attack of HF in water that breaks the Si-Si bond of SiH(GeH3)(SiH3)-SiH3 (a model cluster for SiGe), 3 further explicit waters, etchant at 1 mol/L, associative path; ωB97M-V/SMD//B3LYP-D4 (remark: this method missed its lab check); Δ‡G at 25 °C (greatest increase from the reactants or any preceding local minimum) 121.0 kJ/mol; log10 k (Eyring, per bond, k in s⁻¹, 25 °C, 1 M etchant) -8.4; log10 k_Eyring (second order, per bond, k in L mol⁻¹ s⁻¹, dilute limit, 25 °C) -8.4
3-atom W cluster on the clean buckled-dimer Si(100)-p(2×2) surface, lowest form found, unreacted with the surface; r2SCAN+rVV10 (remark: this method missed its lab check; may include a change of the surface itself; an atom lies within the surface); Eb/n relative to isolated adatoms (positive = attractive) 0.43 eV; E/atom above the bulk metal 2.23 eV; binding energy per atom relative to free atoms (positive = bound) 6.12 eV
Σ3 (22-1)/(001)[1-10] asymmetric tilt grain boundary in L12 Al3Sc; r²SCAN (remark: not checked against measurements); separation work 2.15 J m-2
MoOI(a) → MoI(a) + O(a) on the Si-terminated (110) face of Mo3Si; harmonic transition-state theory on optB88-vdW//rev-vdW-DF2 (remark: the same calculation in rev-vdW-DF2 missed its lab check on barriers); log10 of the forward rate coefficient in s⁻¹ at 200 °C 2.9; log10 of the forward rate coefficient in s⁻¹ at 300 °C 4.7; log10 of the forward rate coefficient in s⁻¹ at 400 °C 6.0; log10 of the backward rate constant in site⁻¹ s⁻¹ at 300 °C and unit coverages 8.4
Si-doped InGaZnO4 (R3m, 4% of In sites, 4.9×10²⁰ cm⁻³), crystal with Ga and Zn in separate layers, periodic array of neutral dopants, at the undoped r2SCAN lattice, no spin-orbit coupling; r²SCAN (remark: the same calculation in HSE06 missed its lab check); calculated energy gap change due to doping, between the band edges of host character -0.049 eV
SiBr3Cl* dissociation into SiBr2Cl* and Br* on the Si-terminated C49-TiSi2(021) surface (a < c < b); rev-vdW-DF2 (remark: not checked against measurements); ΔrE for separately adsorbed species -1.37 eV
amorphous In-Ga-Zn oxide (In:Ga:Zn = 1:1:2), O atom (bonded to 2 In and 1 Ga; 2.96 Å from the defect) at an O vacancy (charge 0; the missing O was bonded to 1 In, 1 Ga and 2 Zn; nearest metals Zn at 1.6 Å, Zn at 1.7 Å, In at 2.1 Å, Ga at 2.9 Å and Ga at 3.7 Å); LAK on r2SCAN geometries (remark: such values missed their lab check; a learned potential made the glass; includes a lasting rearrangement of the glass; the sign means little, as η is near 1); ¹⁷O quadrupolar coupling constant C_Q 3.88 MHz
a-GeS2, reaction S-S + HF → S-F + H-S of one molecule with one S-S bond, at one 2.05 Å bond picked for a low transition state and as typical, with the attacked S bonded to 1 S and 1 Ge, and the leaving S to 1 S and 1 Ge at an angle of 100° to the bond, with the molecule beside it, before it reacts; r2SCAN+rVV10 (remark: a learned potential made the glass); distance of the leaving S from the S under attack 2.05 angstrom; S–F distance (attacked atom to the molecule's F) 3.37 angstrom; distance between the attacking molecule's fluorine and the transferring hydrogen 0.95 angstrom; interatomic distance between the departing S and the migrating H 3.06 angstrom
gas-phase dissociative electron attachment e⁻ + CuCl(NMe3) → Cu(NMe3)⁻ (as loosely held pieces) + Cl; B2GP-PLYP-D3(BJ)//ωB97X-D3(BJ) (remark: not checked against measurements); thermochemical threshold at 0 K 4.46 eV
gaseous MoO(OH), name: hydroxooxomolybdenum; ωB97M-V without VV10//ωB97X-D3(BJ); permanent dipole moment 2.34 D
Bi single atom + V_Se(top) in free-standing 1T-HfSe2 monolayer, where it lands from above, in a periodic sheet of 47 atoms; r2SCAN+rVV10; HOMO energy relative to the vacuum level on the atom's side -5.30 eV; LUMO energy referenced to vacuum at the atom-bearing face -4.99 eV
Ge–H bond cleavage in the germanium cluster model Ge(GeH3)2(OH)-H by OH⁻ in aqueous solution, 3 further explicit waters, etchant at 1 mol/L, an alternative to the lowest path found, associative path; LC-ωPBE-D3(BJ)/SMD//B3LYP-D4 (remark: this method missed its lab check; ωB97M-V's barriers for Ge and SiGe are far above those from measured etch rates); Δ‡G at 25 °C (greatest increase from the reactants or any preceding local minimum) 113.5 kJ/mol